trigonal Mg3S4Se2Zn3 in P3m1, #156, +2% [1-100] uniaxial strain
functional: PET-MAD-S 1.6 (machine-learned potential)
elastic strain energy: 1.876 meV/atom
uniaxial stress σ (positive in tension): 1.380 GPa

tetragonal In5P4Sb in I-4m2, #119, +0.75% [001] uniaxial strain
functional: GGA-PBEsol
elastic strain energy: 0.242 meV/atom
uniaxial stress σ (positive in tension): 0.407 GPa

triclinic C14H12N2O4 in P-1, #2, (001) biaxial strain, ε = -1.6%
functional: PET-OMAD-S+D3(BJ) (machine-learned potential)
elastic strain energy: 0.226 meV/atom
average of the two in-plane principal stresses (tension taken as positive): -0.198 GPa

tetragonal AsPdRh in P4/nmm, #129, -0.8% [100] uniaxial strain
functional: PET-OMat-S (machine-learned potential)
elastic strain energy: 0.384 meV/atom
uniaxial stress σ (positive in tension): -0.903 GPa

AgCNSe in Pnnm, +2.4% biaxial strain in the (010) plane
functional: SevenNet-l3i5 (machine-learned potential)
elastic strain energy: 1.609 meV/atom
average of the two in-plane principal stresses (tension taken as positive): 0.434 GPa

monoclinic sulfur trioxide in P21/c, #14, +6.75% shear, axes [001] and [010]
functional: PET-OMat-S+D3(BJ) (machine-learned potential)
elastic strain energy: 1.392 meV/atom
shearing stress: 0.397 GPa

rhombohedral tin diselenide in R-3m, #166, +1% [11-20] uniaxial strain
functional: r2SCAN+D3(BJ)
elastic strain energy: 0.787 meV/atom
uniaxial stress σ (positive in tension): 0.956 GPa

orthorhombic Mg2O5Zn3 in Imm2, #44, (001) biaxial strain, ε = -1.5%
functional: MACE-MPA-0 (machine-learned potential)
elastic strain energy: 1.926 meV/atom
average of the two in-plane principal stresses (tension taken as positive): -1.705 GPa